PBEsol (partly with r²SCAN force constants) + T-matrix and Boltzmann transport predicts that tellurium at the carbon position in 4H-silicon carbide (4H polytype, quasi-cubic (k) C site, neutral, 1e20 defects/cm³, averaged over directions) (remark: the same calculation in r2SCAN missed its lab check; from a small supercell, whose images affect the defect strongly) has a κL (300 K, defect mass perturbation only) of 144 W m-1 K-1 and a κ_lat at 300 K with the defect modeled as a pure force-constant perturbation of 214 W m-1 K-1.